First-principles data

## V2IrB2(110) [Pnnm]
r²SCAN results
work function: 4.41 eV

## Ir3Zn2Si(10-10) [P-3m1]
r²SCAN results
work function: 4.90 eV

## Fe3C-type Pt3Si(110)
r²SCAN results
work function: 5.36 eV

## ErPbH [P4/nmm], (001) surface
r2SCAN+rVV10 results
work function: 4.86 eV

## Zr5CuBi3 [P63/mcm], (11-20) surface
r²SCAN results
work function: 3.93 eV

## TiV5(31-2) [C2/m]
r²SCAN results
work function: 3.70 eV

## LiAuSe2(20-1) [C2/m]
r2SCAN+rVV10 results
work function: 3.92 eV

## Pt5SiSb [P4/mmm], (112) surface
r²SCAN results
work function: 5.19 eV